Simulation summary

Compound, Symmetry, Method, Remark, Energy of mixing from V2O5 and Nb2O5 in the Pmmn structure [meV/atom]
NbVO₅, Pmn2₁, rVV10, doubtful: the cell and its end members may not have kept one structure, 20.39
Nb₃VO₁₀, Pm, OFR2, doubtful: it includes the strain energy of another functional's geometry, 12.12